Crystal, Space group, Method, Result
In2AlNSb2, "P3m1, No. 156", r2SCAN-L, density of states within about 0.2 eV of the Fermi level 0.180 states/eV per atom
TaWGe2Si2, "Cmmm, No. 65", r²SCAN, "density of states within about 0.2 eV of the Fermi level 0.231 states/eV per atom; Drude plasma energy (mean over directions) 4.456 eV; resistivity times mean free path, ρλ (mean over directions) 17.99 10⁻¹⁶ Ω m²"